Within rev-vdW-DF2, CH3CH2CH2CH3(ads) → CH3CH2CH2CH2(ads) + H(ads) on C54-TiSi2(131) (Si/Ti termination, a < b < c) (remark: the barrier may be too low, as DFT didn't follow the whole path) is found to have a dTS(C-H), breaking bond of 1.79 angstrom, a magnitude of the TS imaginary frequency with the slab atoms held fixed of 228 cm⁻¹, a q_ads(TS), net Bader charge of -0.69 e and a zero-point energy contribution to the forward activation barrier of -0.19 eV.